Simulation summary

Ge₄RbTe₄Ti₄ [Cmmm]; DFT-r2SCAN; computed bandgap energy: 0.0 eV
Al₂S₄V [P-3m1]; DFT-HSE06; computed bandgap energy: 1.9 eV
Ti2VC3 [P63/mmc]; DFT-PBEsol; computed bandgap energy: 0.0 eV
As₂O₈S [Cc]; DFT-HSE06; computed bandgap energy: 3.7 eV
CrMoU₄ [P6/mmm]; DFT (LDA); computed bandgap energy: 0.0 eV
calcium metavanadate [C2/m]; DFT-r2SCAN; computed bandgap energy: 3.0 eV
Al₃CaF₁₂NO [R3m]; r²SCAN+rVV10; computed bandgap energy: 2.2 eV
AsLiSSe [Cc]; DFT-HSE06; computed bandgap energy: 1.5 eV
K3(O2)I [P4/mmm]; HSEsol; computed bandgap energy: 2.6 eV
Ga₅P₃Se₃ [Pmm2]; DFT-HSE06; computed bandgap energy: 1.6 eV
AgS₂Y [P3m1]; DFT-HSE06; computed bandgap energy: 3.1 eV
Ag₃Hg [Pm-3m]; DFT-r2SCAN; computed bandgap energy: 0.0 eV
B₆NbTi₂ [P6/mmm]; DFT-r2SCAN; computed bandgap energy: 0.0 eV
Hf₃S₄ [Pnnm]; DFT-r2SCAN; computed bandgap energy: 0.0 eV
AlRe₆Ti₃ [Amm2]; DFT-PBEsol; computed bandgap energy: 0.0 eV
Lu₆O₁₂W [P2₁/c]; DFT-HSE06; computed bandgap energy: 4.3 eV